According to r2SCAN, a neutral iridium monovacancy in orthorhombic IrNd2 in No. 62 (remark: 4f moments left out) has a vacancy-induced change in total magnetic moment of 0.00 μB.